TiAgB [R3m] / r²SCAN / imaginary dielectric function ε$_2$ (interband only) at 0.5 eV 61 / imaginary dielectric function ε$_2$ (interband only) at 0.75 eV 54 / imaginary dielectric function ε$_2$ (interband only) at 1 eV 69 / imaginary dielectric function ε$_2$ (interband only) at 1.25 eV 54 / imaginary dielectric function ε$_2$ (interband only) at 1.5 eV 31 / imaginary dielectric function ε$_2$ (interband only) at 2 eV 14
AuNb$_2$Te$_4$ [C2/m] / r2SCAN+rVV10 / imaginary dielectric function ε$_2$ (interband only) at 0.5 eV 32 / imaginary dielectric function ε$_2$ (interband only) at 0.75 eV 18 / imaginary dielectric function ε$_2$ (interband only) at 1 eV 16 / imaginary dielectric function ε$_2$ (interband only) at 1.25 eV 16 / imaginary dielectric function ε$_2$ (interband only) at 1.5 eV 14 / imaginary dielectric function ε$_2$ (interband only) at 2 eV 15
PdRhSb$_4$ [P2$_1$/c] / r²SCAN / imaginary dielectric function ε$_2$ (interband only) at 3 eV 19 / imaginary dielectric function ε$_2$ (interband only) at 5 eV 7.2
BiNi$_2$S [Pmma] / r2SCAN+rVV10 / imaginary dielectric function ε$_2$ (interband only) at 0.5 eV 38 / imaginary dielectric function ε$_2$ (interband only) at 0.75 eV 25 / imaginary dielectric function ε$_2$ (interband only) at 1 eV 16 / imaginary dielectric function ε$_2$ (interband only) at 1.25 eV 17 / imaginary dielectric function ε$_2$ (interband only) at 1.5 eV 16 / imaginary dielectric function ε$_2$ (interband only) at 2 eV 14